Task: estimate the r²SCAN result for LaIr2 on CdTe(001).
Answer: interfacial energy 0.03 J m-2

Task: estimate the r²SCAN result for the TaC/β-Ga2O3(001) metal-semiconductor junction.
Answer: interfacial energy 0.82 J m-2

Task: estimate the r²SCAN result for the NbSn2/4H-SiC(000-1) metal-semiconductor junction.
Answer: interfacial energy 1.55 J m-2

Q: What does r²SCAN give for the TaC/4H-SiC(0001) metal-semiconductor junction?
A: The interfacial energy is 1.92 J m-2.

Task: estimate the r²SCAN result for the Hf2Si/6H-SiC(000-1) metal-semiconductor junction.
Answer: interfacial energy 1.60 J m-2

Q: What does r²SCAN give for the Cd/GaSb(110) metal-semiconductor junction?
A: The interfacial energy is 0.44 J m-2.

Q: What does r²SCAN give for the YGa6/InAlAs2(001) metal-semiconductor junction?
A: The interfacial energy is 0.08 J m-2.

Task: estimate the r²SCAN result for the ZrSi2/InP(001) metal-semiconductor junction.
Answer: interfacial energy -0.11 J m-2

Task: estimate the r²SCAN result for the Ru2P/β-Ga2O3(001) metal-semiconductor junction.
Answer: interfacial energy 1.79 J m-2

Task: estimate the r²SCAN result for the VB/diamond(110) metal-semiconductor junction.
Answer: interfacial energy 4.37 J m-2

Q: What does r²SCAN give for the Au3Cu/c-BN(001) metal-semiconductor junction?
A: The interfacial energy is 4.86 J m-2.

Task: estimate the r²SCAN result for the HfRh3/SiGe(110) metal-semiconductor junction.
Answer: interfacial energy -0.70 J m-2

Q: What does r²SCAN give for the TiN/InAlAs2(110) metal-semiconductor junction?
A: The interfacial energy is 1.75 J m-2.

Q: What does r²SCAN give for VIr on c-BN(001)?
A: The interfacial energy is 3.36 J m-2.

Task: estimate the r²SCAN result for Cr on O-terminated diamond(111).
Answer: interfacial energy -4.47 J m-2

Task: estimate the r²SCAN result for the HfGe/CdTe(001) metal-semiconductor junction.
Answer: interfacial energy 0.56 J m-2

Task: estimate the r²SCAN result for the NbCrN/3C-SiC(110) metal-semiconductor junction.
Answer: interfacial energy 0.92 J m-2

Task: estimate the r²SCAN result for the ErS/SiGe(110) metal-semiconductor junction.
Answer: interfacial energy 0.42 J m-2

Task: estimate the r²SCAN result for the ZrRuSi/GaN(0001) metal-semiconductor junction.
Answer: interfacial energy 0.35 J m-2

Task: estimate the r²SCAN result for the CoSi/β-Ga2O3(100) metal-semiconductor junction.
Answer: interfacial energy 1.95 J m-2

Q: What does r²SCAN give for Ti on β-Ga2O3(100)?
A: The interfacial energy is -5.03 J m-2.

Task: estimate the r²SCAN result for the NbIr/diamond(001) metal-semiconductor junction.
Answer: interfacial energy 4.06 J m-2

Task: estimate the r²SCAN result for the LaRh2/Si(001) metal-semiconductor junction.
Answer: interfacial energy -0.96 J m-2

Q: What does r²SCAN give for the HfRh/InP(110) metal-semiconductor junction?
A: The interfacial energy is 0.17 J m-2.

Task: estimate the r²SCAN result for LaNi3 on β-Ga2O3(-201).
Answer: interfacial energy -2.52 J m-2

Task: estimate the r²SCAN result for the LaTe/ZnO(000-1) metal-semiconductor junction.
Answer: interfacial energy -1.84 J m-2

Q: What does r²SCAN give for the ErSb/diamond(001) metal-semiconductor junction?
A: The interfacial energy is 4.68 J m-2.

Task: estimate the r²SCAN result for the RhSn/Si(111) metal-semiconductor junction.
Answer: interfacial energy 0.05 J m-2

Task: estimate the r²SCAN result for the ZrSi/ZnTe(001) metal-semiconductor junction.
Answer: interfacial energy 0.81 J m-2

Q: What does r²SCAN give for the IrSn2/GaN(0001) metal-semiconductor junction?
A: The interfacial energy is 1.76 J m-2.

Q: What does r²SCAN give for the Rh2Ge/ZnO(000-1) metal-semiconductor junction?
A: The interfacial energy is 1.42 J m-2.

Task: estimate the r²SCAN result for the TaSi2/Si(001) metal-semiconductor junction, with segregated Sb.
Answer: interfacial energy 1.61 J m-2